Calculated properties

[PBEsol+U] BaSrTiSnO6 [P4/mmm], 2/2 SL: me* = 0.69 m_e
[PBE+D3(BJ)] RbNaLi2Se4 [P-3m1], 2/2 SL: me* = 0.53 m_e
[PBE+D3(BJ)] BaSrCa2N2Cl2 [R3m], 1/1 SL: me* = 0.86 m_e
[DFT-LDA] SnPbS2 [Pmn2_1], 2/2 SL: me* = 0.18 m_e
[rSCAN] LaTeF [P6_3mc] (remark: doubtful): me* = 1.44 m_e
[PBEsol+D3] SiGeC6 [P-4m2], 1 + 1 superlattice: me* = 0.47 m_e
[GGA-PBEsol] GaAlP2 [Pmc2_1]: me* = 0.31 m_e
[GGA-PBEsol] Cd2MgZnS2Se2 [P3m1], 2/2 SL: me* = 0.13 m_e